At the DFT-r2SCAN level, Ru<sub>8</sub>HfSi<sub>7</sub> [Pm-3m, no. 221] shows an enthalpy of formation of -0.7 eV/atom.
At the DFT-r2SCAN level, Co<sub>7</sub>Ge [Pmm2, no. 25] shows a magnetization M of 1.5 μ_B/atom.
According to r2SCAN+rVV10, BiInF6 [Pmc21] has a compression modulus of 96 GPa.
According to DFT-r2SCAN, Ti2TaAl [I4/mmm] has a mean atomic volume of 17 A^3/atom.
At the r2SCANh level, TiB<sub>4</sub>O<sub>2</sub>N<sub>4</sub> [P-1, no. 2] shows an enthalpy of formation of -1.9 eV/atom.
According to DFT-r2SCAN, Hf7Ta14CuC14 [R-3] (no spin) has an enthalpy of formation of -0.7 eV/atom.
At the DFT-r2SCAN level, TaNi12Si3 [Im-3m] shows a theoretical density of 9.30 g cm⁻³, an energy relative to the most stable decomposition products of 23 meV per atom, a cohesive energy of the solid of 5.25 eV/atom and a Fermi-level density of states of 0.28 per eV per atom.
At the DFT-r2SCAN level, C15 Mo<sub>2</sub>Hf(311) shows a work function φ of 3.9 eV.